First-principles data

We ran r2SCAN+rVV10 on a gain peak (mostly the antisymmetric deformation of CH3 bonded to C) in the infrared difference spectrum (after less before, reacting groups only, field normal to the surface, 20 cm-1 line width) of the step O-H* + Ru(EtCp)2 → O-Ru(EtCp)* + EtCpH on hydroxylated (0001) surface of α-Al2O3 at a bridging OH coverage of 15.3 nm⁻² (cell covering 1.4 square nanometres) (remark: such values missed their lab check in r2SCAN+rVV10; the product may have lower forms) and found that its harmonic frequency ω is 1493 cm-1.
We ran PBE0-D3(BJ)//ωB97X-D3(BJ) on the gas-phase dissociative electron attachment e⁻ + Mo(CO)5(SMe2) → Mo(CO)5⁻ + Me2S (remark: not checked against measurements) and found that its thermochemical threshold Eth(0 K) is -0.58 eV.
We ran RPBE on KTaO3 (Pm-3m, cubic) (Pm-3m perovskite, shear plane (001), shear direction [110], all other stresses zero) (remark: past the first instability in r2SCAN) and found that its Cauchy shear stress τ under 28% shear deformation is 27.8 GPa, its Cauchy shear stress τ under 31.5% shear deformation is 30.7 GPa, its Cauchy shear stress τ under 35% shear deformation is 32.8 GPa, its Cauchy shear stress τ under 38.5% shear deformation is 33.9 GPa, its Cauchy shear stress τ under 42% shear deformation is 33.7 GPa and its Cauchy shear stress τ under 45.5% shear deformation is 32.4 GPa.
We ran PBEsol on vacancy-mediated gallium diffusion on the beryllium sublattice in wurtzite BeO (P63mc, hexagonal) (path: the lowest for long-range travel within one plane, charge -1) (remark: not checked against measurements) and found that its diffusion energy barrier is 1.78 eV.
We ran r2SCAN on an O vacancy in amorphous Sn-Zn oxide (Sn:Zn = 2:1) (mean over sites) (remark: a learned potential made the glass; not checked against measurements; the RPA puts such levels lower in energy; some of its traps are shallow in r2SCAN, and may ionise in a larger cell) and found that its (2+/0) thermodynamic transition level below the conduction band edge is -0.57 eV, its energy separation EC − ET for the +2/0 transition, each charge state having made any downhill hop is -0.77 eV and its (+2/0) level depth below EC, both charge states fixed at one site is -0.28 eV.
When a surface Si atom (bonded to 4 Ni and Si, and to Cl of the adsorbate; 0.1 Å above the adsorbate-free surface's top heavy atom; one of 2 alike) beside reacted WCl5 (split into Cl4W (on Ni and Si) and Cl (on Si)) on pristine NiSi(010) in the Pnma setting with b as the smallest lattice parameter (adsorbed at a surface density of 0.89 × 10¹⁴ per cm²) is calculated with r2SCAN ΔSCF on r2SCAN+rVV10 geometries (remark: its lab check passed, but had no case like this; the thin slab distorts; the surface is metastable, as it has a lower form; other products may be lower), the Si 2p3/2 core-level binding energy relative to EF (calibrated against one experimental peak) is 99.82 eV, the Si 2p3/2 CLS relative to the substrate component is 0.26 eV, the ΔBE_initial(Si 2p3/2) vs. substrate peak is 0.16 eV and the final-state (screening) contribution to the Si 2p3/2 binding energy shift from the substrate line is 0.10 eV.
We ran B3LYP-D4/C-PCM on the intermediate in the aqueous cleavage of the Si-O bond of Si(CF3)(OH)2-OSiH3 (a cluster model of a low-k film or a silane's monolayer) by F⁻ (3 further explicit waters, etchant at 1 mol/L, associative path; at this point: adduct) and found that its internuclear distance of the scissile Si–O bond to the leaving group is 1.676 angstrom, its internuclear separation R(Si–F) of the new bond is 1.734 angstrom and its angle subtended at the central atom by the added group and the leaving group is 91 degrees.
When interstitial O in amorphous In-Ga oxide (In:Ga = 1:5) (at a site where it rests at charge 0 as a peroxide ion, with O bonded to Ga at 1.87 Å, Ga at 2.12 Å, and O bonded to Ga at 1.89 Å, Fermi level at the conduction band minimum, against ½O2) is calculated with HSE06 (remark: a learned potential made the glass; not checked against measurements, and a related check on crystals missed; one site in one model), the defect formation energy E^f[X^q] for q = 0 is 1.24 eV.
When cleavage along a (0001) plane doped with Au at Ru sites in Ru (P63/mmc, hexagonal) (1 Au per 4 primitive in-plane unit cells (planar density 3.95 × 10¹⁴ cm⁻²), electrically neutral cell, fracture plane between layers initially 2.13 Å apart) is calculated with r2SCAN+rVV10 on r2SCAN geometries (remark: the same calculation in r2SCAN missed its lab check), the change in relaxed ideal work of fracture per Au atom (energy at the new surface minus that in the bulk, negative if embrittling) is -1.71 eV and the relaxed (W_sep − W_sep,pure)/W_sep,pure is -16.5 %.
When an O atom (bonded to 1 In and 3 Zn; 2.97 Å from the defect) at two interstitial H from a split H2 (charge 0; as one H on metal and a hydroxyl; the metals nearest to either H are Zn at 1.7 Å, Zn at 1.7 Å, Zn at 2.3 Å, Zn at 2.4 Å and Zn at 2.6 Å) in non-crystalline In-Zn oxide of metal composition In:Zn = 1:5 is calculated with LAK on r2SCAN geometries (remark: such values missed their lab check; a learned potential made the glass), the oxygen-17 quadrupolar coupling C_Q is -2.21 MHz.
We ran HSE06 on Be on C's site next to Be on C's site in C (Fd-3m) (charge 0, spin 1, about C3v symmetry, nucleus: C with 4 C at 1.51 to 1.55 Å, 1.51 Å from the atom with the most spin, mean of 3 alike) and found that its isotropic ¹³C hyperfine coupling constant is -5.73 MHz, its dipolar part of the ¹³C hyperfine interaction, (A∥ − A_iso)/2 is 0.73 MHz, its integrated spin magnetization in the atom's Voronoi volume is 0.000 electrons, its s-orbital spin population in the atom's PAW sphere is -0.002 electrons and its p-projected spin magnetization within the atom's PAW sphere is -0.003 electrons.
When the first reaction intermediate in the hydrolytic scission of the Si–Ge linkage of Si(GeH3)(OH)F–GeH3 (modelling SiGe) by H2O in water (3 further explicit waters, in pure water, associative path; at this point: adduct) is calculated with ωB97M-V/SMD//B3LYP-D4, the Si-Ge WBO (bond to leaving group) is 0.88, the IAO atomic charge at the Si centre is 1.23 e and the intrinsic atomic orbital (IAO) charge of the departing germanium is 0.14 e.
We ran HISS on Ti_Al in AlN (overall spin moment 0 μB when the defect charge is +1, 1 μB when it is 0) (remark: such values missed their lab check) and found that its emission FWHM at 0 K for electron capture in charge state +1 is 0.68 eV and its luminescence band width at 0 K for capture of a hole by the defect with charge 0 is 0.66 eV.
When Ga2O3 (C2/m, monoclinic) (prototype: β-Ga2O3, cell: b < c < a, beta = 104°, uniaxial strain ⊥ (010), lateral cell vectors fixed) is calculated with r2SCAN (remark: past the first instability in r2SCAN), the volume change at 9% tensile strain is 9.0 %, the volume change at 12% tensile strain is 12.0 %, the volume change at 15% tensile strain is 15.0 %, the volume change at 18% tensile strain is 18.0 %, the volume change at 21% tensile strain is 21.0 % and the volume change at 24% tensile strain is 24.0 %.
When boundary diffusion of Mo along the commensurate (coincidence) Rh(111)/3C-SiC(111) interface, Si termination (4:3 lattice match, 30° rotation, strains of 0.7% and 0.7% in SiC) is calculated with r2SCAN (remark: this method missed its lab check; an idealized interface), the ΔE_sub of Mo relative to the most stable Mo state there is 0.00 eV and the energy of the Mo_Rh–V_Rh pair relative to the most stable Mo state there is 1.28 eV.
When TS4 of Si-O bond breaking in SiF3-OSiH3 (SiO2 cluster model) by F⁻ anion in water (1 further explicit water, etchant at 1 mol/L, associative path; at this point: Si-O breaks) is calculated with ωB97M-V/SMD//B3LYP-D4, the Si-O WBO (bond to leaving group) is 0.13, the IAO atomic charge at the Si centre is 2.01 e and the intrinsic atomic orbital (IAO) charge of the departing oxygen is -0.86 e.